InGaZnO4 (R3m) with Sb on 25% of the Ga sites (3.1×10²¹ cm⁻³), crystal with Ga and Zn in separate layers, periodic array of neutral dopants, at the undoped r2SCAN lattice, no spin-orbit coupling
functional: HSE06 on r2SCAN geometries
remark: not checked against measurements
doping-induced valence band edge shift (aligned at the host cores): 0.040 eV
fraction of spectral weight preserved at the valence band edge: 84 %
antimony character of the valence band edge: 0.3 %

Mo(110): cyclo[C(CHCH)CHCHCHCHCH]* → cyclo[C(CCH)CHCHCHCHCH]* + H*
functional: optB88-vdW//rev-vdW-DF2
remark: not checked against measurements
reaction energy E_rxn, non-interacting separate adsorbates: -0.57 eV

α-Si₃N₄, platinum substituting for silicon, 6c site, 4-fold coordinated by nitrogen, average site–N distance 1.74 Å
functional: G0W0@r2SCAN + r2SCAN relaxation energies
remark: spin-orbit coupling matters here, and is left out; less sure for a partly filled d or f shell; an unsure finite-size correction; the host's gap may be too narrow; not converged with the cell's size; not checked against measurements
charge-state transition level (2-/3-) referenced to the VBM: 4.54 eV
charge-state transition level (3-/4-) referenced to the VBM: 4.83 eV

initially bare Al(100), after adsorbing 0.8 F per nm², reaction F(g) → F(surface), 1.27 nm² cell
functional: rev-vdW-DF2//r2SCAN+rVV10
remark: r2SCAN+rVV10 missed its lab check
mean differential reaction energy over the range from zero to this coverage: -5.37 eV

CH3C(O)2CHC(CH2)O adsorbed on Ru(10-11)
functional: rev-vdW-DF2
remark: this method missed its lab check
formation energy relative to CH₄(g), H₂O(g) and H₂(g): 3.44 eV

charge-compensated Ca-doped tetragonal Hf₀.₂₅Zr₀.₇₅O₂ (P42/nmc) with Ca on 3.12% of cation sites and vacancies on 1.56% of O sites, fully relaxed, single Zr₂₄Hf₇CaO₆₃ SQS
functional: PBEsol
remark: not checked against measurements
mean optical dielectric constant: 5.42

TiCl₃⁻ formation through loss of neutral NH₃ in DEA to gaseous TiCl₃(NH₃)
functional: B2GP-PLYP-D3(BJ)//ωB97X-D3(BJ)
remark: not checked against measurements
0 K thermochemical threshold energy: -0.72 eV

bare Ir(111) surface, surface Ir atom (bonded to 9 Ir, and to O of the adsorbate; 0.1 Å above the adsorbate-free surface's top heavy atom; one of 3 alike) beside reacted N2O (split into N2 (on Ir) and O (on Ir)), surface coverage 0.98 nm⁻²
functional: r2SCAN on r2SCAN+rVV10 geometries
remark: other products may be lower
Bader atomic charge q(Ir) in the electronic ground state: 0.18 e
q_Bader(Ir) with the core hole (hole charge included): 0.02 e
max–min spread in initial-state Ir 4f7/2 chemical shifts among like atoms: 0.06 eV

wurtzite AlN co-doped with In (8.33% of cation sites) and Y (8.33% of cation sites), fully relaxed, single Al₄₀In₄Y₄N₄₈ SQS
functional: r2SCAN+rVV10
V/N_cation: 22.53 Å3
axial ratio c/a: 1.592
mean internal coordinate u: 0.3834

dissociation of an isolated Si(SiH₃)Cl₃ molecule into Si(SiH₃)Cl₂ and Cl⁻ upon capture of a free electron
functional: B2GP-PLYP-D3(BJ)//ωB97X-D3(BJ)
remark: not checked against measurements
0 K thermochemical threshold energy: 1.03 eV

a-InGaZnO (In:Ga:Zn = 3:1:2), O atom (bonded to 3 In and 1 Ga at 2.16 to 2.24 Å), pristine structure from quench run 4
functional: LAK on r2SCAN geometries
remark: such values missed their lab check; a learned potential made the glass
nuclear quadrupole coupling constant C_Q of ¹⁷O: 3.76 MHz

wurtzite Al₀.₇₅Sc₀.₂₅N alloyed with Ga at 16.7% of the cation sites, (0001) film, +2% biaxial strain, one Al₂₈Sc₁₂Ga₈N₄₈ SQS
functional: r2SCAN+rVV10
effective coordination number (ECN) of N: 3.8
average bond length of N: 1.955 Å

oxidation of the Si–Si bond in the silicon cluster model SiH₂(OH)-SiH(SiH₃)₂ by HO₂⁻ in aqueous solution, 3 additional explicit water molecules, 1 M etchant, stepwise oxidation
functional: PBE0-D3(BJ)/SMD//B3LYP-D4
remark: this method missed its lab check; the change with temperature is unreliable
log10 of the reaction rate per bond in 1/s from the Eyring equation at 80 °C with 1 M etchant: 7.0

Zr₂Al₂O₇ (amorphous), reaction Al-O + NH3 → Al-NH2 + H-O of one molecule with one Al-O bond, at one 1.85 Å bond picked for a low transition state, with the attacked Al bonded to 5 O, and the leaving O to 1 Al and 3 Zr at angles of 91°, 101° and 110° to the bond, at the transition state
functional: r2SCAN+rVV10
remark: a learned potential made the glass; other bonds change too; the attacked bond doesn't fully break
Bader charge on Al at the site of attack: 2.51 e
Bader effective charge of the departing O atom: -1.42 e
Bader charge on the N atom of the molecule: -1.48 e
Bader charge q(H) of the transferred atom: 0.56 e

amorphous InGaZnO₄ with a low mass density of 5.53 g cm⁻³, Ga atom (bonded to 4 O at 1.82 to 1.87 Å) (the 2nd highest in coupling of 3 such), pristine structure from quench run 1
functional: r2SCAN
remark: such values missed their lab check; a learned potential made the glass
⁷¹Ga quadrupole coupling constant (C_Q): 12.8 MHz
asymmetry parameter η of the electric field gradient tensor: 0.65

Si1 Ti1 (Pnma), 0.2 at% Si above stoichiometry
functional: PBEsol + dilute-defect thermodynamics
remark: the same calculation in r2SCAN missed its lab check on diffusion in compounds; a lower path may exist
effective activation energy for diffusion along c via the Si antisite-vacancy pair at 300 °C (formation + migration): 3.37 eV
effective activation energy for diffusion along c via the Ti antisite-vacancy pair at 300 °C (formation + migration): 12.90 eV